DFT results

Cu2 Lu1 Sn2 Y1 in P3m1, trigonal | PBEsol | phonon-limited resistivity at 300 K: 19 μΩ cm
Ge1 Si1 W1 in P4/nmm, tetragonal | PBEsol | phonon-limited resistivity at 300 K: 12 μΩ cm
Ca2 Li1 Pd2 in Immm, orthorhombic | PBEsol | phonon-limited resistivity at 300 K: 6 μΩ cm
L12 PdCu<sub>3</sub> in Pm-3m, cubic | r2SCAN | phonon-limited resistivity at 300 K: 3 μΩ cm